[DD-PBE0 on HSE06 geometries] wurtzite AlN [P63mc], Hf on Al's site next to Hf on Al's site, charge 0, spin 1, about Cs symmetry, nucleus: N with 3 Al at 1.84 to 1.88 Å and 1 Hf at 2.05 Å, 2.05 Å from the atom with the most spin, mean of 2 alike (remark: the ground state is unsure): isotropic part of the nitrogen-14 hyperfine tensor = 4.58 MHz, ¹⁴N anisotropic hyperfine constant b (A∥ = a + 2b) = 0.98 MHz, ¹⁴N NQCC = -1.08 MHz, net unpaired spin inside the atomic Voronoi polyhedron = 0.065 electrons
[HSE] h-boron nitride [P63/mmc], Mg atom occupying a B lattice site, at the measured lattice, charge 0, spin 1/2, about C1 symmetry, nucleus: N with 3 B at 1.44 to 1.45 Å, 2.4 Å from the atom with the most spin, mean of 2 alike: isotropic part of the nitrogen-14 hyperfine tensor = 8.89 MHz, ¹⁴N anisotropic hyperfine constant b (A∥ = a + 2b) = 2.49 MHz, net unpaired spin inside the atomic Voronoi polyhedron = 0.039 electrons, PAW-sphere s spin population of the atom = 0.004 electrons, net p-electron spin within the atom's projector augmented-wave sphere = 0.030 electrons